{"compound": "Σ3 (111)[1-10] symmetric tilt grain boundary of CsCl-structured RuAl with substitutional Mg on Ru sites", "system": "1.62 at/nm² of solute", "method": "RPBE", "remark": "not checked against measurements", "segregation energy at the most favourable site relative to the corresponding bulk RuAl site, negative if bound [eV]": -0.12}